Task: estimate the r²SCAN + SOC result for BaTa2N4 [Cc].
Answer: valence spin splitting 4 meV, valence spin splitting coefficient α 0.09 eV Å and conduction spin splitting 130 meV

Task: estimate the r²SCAN + SOC result for Rb5Te3 [#87].
Answer: valence spin splitting 0.00 meV, valence spin splitting coefficient α 0.00 eV Å, conduction spin splitting 0.00 meV and conduction spin splitting coefficient α 0.00 eV Å